Simulation summary

Crystal; Space group; Functional; Average volume per atom [Å³/atom]
Fe₂NiLiO₄; P1, No. 1; r2SCAN+U; 9.3
Mg2MnH7; Cmme; r2SCAN; 7.2